According to LDA, Cu5 Ni1 V2 [P-4m2] (remark: doubtful: it includes the strain energy of another functional's geometry) has a ΔEf of 0.11 eV per atom.
At the r2SCAN level, Al4 Cu1 Ni2 [C2/m] shows a ΔEf of -0.45 eV per atom.
According to PET-OMAD-S (machine-learned potential), Cu2 Hf4 La1 N8 Y1 [Amm2] has a ΔEf of -1.43 eV per atom.
At the r2SCAN level, CaLa4N4 [I4/m] shows a ΔEf of -1.31 eV per atom.
At the PET-MAD-S 1.6 (machine-learned potential) level, La4Pt3AuGe8 [Cm] shows a ΔEf of -0.91 eV per atom.
According to PBEsol, Mg2SeTe [R-3m] has a ΔEf of -1.02 eV per atom.
At the r2SCAN level, Hf1 Mo1 N6 Zr4 [Pm] shows a ΔEf of -1.66 eV per atom.
According to OFR2, B2 Ba1 Ir2 [I4/mmm] (remark: doubtful: it includes the strain energy of another functional's geometry) has a ΔEf of -0.56 eV per atom.
At the MS2 level, Mg2 Pb3 S3 Se2 [R3m] (remark: doubtful: it includes the strain energy of another functional's geometry) shows a ΔEf of -0.86 eV per atom.
According to PET-OMAD-S (machine-learned potential), Ga2 Rh2 Y1 [P4/nmm] has a ΔEf of -0.81 eV per atom.
At the r2SCAN+D3(BJ) level, Ge2 S3 Se5 Sn2 [Pm] shows a ΔEf of -0.35 eV per atom.
At the SG4 level, La8 Pd1 Sn2 [C2/m] (remark: doubtful: it includes the strain energy of another functional's geometry) shows a ΔEf of -0.48 eV per atom.
According to PBEsol, Al1 Nb1 Ni2 [P6_3/mmc] has a ΔEf of -0.47 eV per atom.
At the r2SCAN level, Ru2CuAl3 [Pmma] shows a ΔEf of -0.62 eV per atom.
At the HSE06 level, Hf1 Ir1 Nb2 O8 [Cmmm] (remark: doubtful: it includes the strain energy of another functional's geometry) shows a ΔEf of -2.47 eV per atom.
At the SevenNet-l3i5 (machine-learned potential) level, HfZr3Au2 [P4mm] shows a ΔEf of -0.42 eV per atom.
According to BEEF-vdW, As1 Ga4 P2 Sb1 [Pm] has a ΔEf of -0.29 eV per atom.
According to HSE06, Cd1 Cu2 S4 Si1 [I-42m] has a ΔEf of -0.66 eV per atom.
At the HSE06 level, Ga1 Hf4 Zn1 [P4/mcc] (remark: doubtful: it includes the strain energy of another functional's geometry) shows a ΔEf of -0.25 eV per atom.
At the MACE-MPA-0 (machine-learned potential) level, Pt3 Si6 Ti1 [P3m1] shows a ΔEf of -0.47 eV per atom.
According to PET-MAD-S 1.6 (machine-learned potential), Hf2 P1 Se1 [R3m] has a ΔEf of -1.32 eV per atom.
According to PET-OMAD-S (machine-learned potential), Ge4 S3 Sn1 Te2 [R3m] has a ΔEf of -0.21 eV per atom.
At the rSCAN level, Ag2 Co1 Ru1 [P-3m1] (remark: doubtful: it includes the strain energy of another functional's geometry) shows a ΔEf of 0.40 eV per atom.
According to r2SCAN, La4Ti2N4TeS3 [Amm2] has a ΔEf of -2.05 eV per atom.
At the BEEF-vdW level, TaNb4Mo5 [P4/mmm] (remark: doubtful: it includes the strain energy of another functional's geometry) shows a ΔEf of -0.14 eV per atom.
At the r2SCAN level, Cu2HfS2Se [C2/m] shows a ΔEf of -0.98 eV per atom.
According to rev-vdW-DF2, Br3 I5 Li2 Y2 [Cm] has a ΔEf of -1.80 eV per atom.
At the PBEsol level, Ra2PbTeO6 [Fm-3m] shows a ΔEf of -1.92 eV per atom.
At the rev-vdW-DF2 level, a sheet of SrMg2I6 [C2/m] (1 layer) shows a ΔEf of -1.52 eV per atom.
According to r2SCAN, TaMo3S6Te2 [Cm] (remark: doubtful: it includes the strain energy of another functional's geometry) has a ΔEf of -0.84 eV per atom.
At the PET-OMat-S (machine-learned potential) level, Co3 Fe1 Ni8 [P-31m] shows a ΔEf of -0.02 eV per atom.
At the r2SCAN level, Hf3 In1 Ti12 [Imm2] shows a ΔEf of -0.01 eV per atom.